Crystal & Space group & System & Method & Theoretical lowest direct bandgap [eV] \\
\hline
BiSeO & I4/mmm, #139 & +1% uniaxial strain along [001] & SCAN+rVV10 & 0.737 \\
In$_{5}$P$_{4}$Sb & Imm2, #44 & -2.4% biaxial strain in the (100) plane & HSE06 & 0.988 \\
KAlSbH & R3m & - & HSE06 & 2.653 \\
Cs3Au3P2 & R-3m & +1.5% uniaxial strain along [11-20] & DD-PBE0 & 2.046 \\